First-principles data

r²SCAN predicts that Ba2Au3Ge (Pmm2) has an EFG Vzz (Ge) of 3.96 ×10²¹ V/m², a (Vxx − Vyy)/Vzz at the Ge site of 0.90, a size of the Ge NMR quadrupolar coupling CQ of 18.8 MHz and a Ge NQR frequency ν_NQR (highest line) of 2.92 MHz. r²SCAN+rVV10 predicts that C10H16Br3HgN (P-1) has an EFG Vzz (N) of 0.108 ×10²¹ V/m², a (Vxx − Vyy)/Vzz at the N site of 0.11, a size of the N NMR quadrupolar coupling CQ of 0.053 MHz and a N NQR frequency ν_NQR (highest line) of 0.042 MHz.